We ran r2SCAN meta-GGA on Be on Hf's site in monoclinic HfO2 in P21/c (remark: this charge state isn't settled) and found that its magnitude of the Be displacement from its lattice site for defect charge +2 is 1.09 Å.